compound, space group, theory, ΔEf [eV per atom]
LaNi2Ge2, I4/mmm, r2SCAN+rVV10, -0.72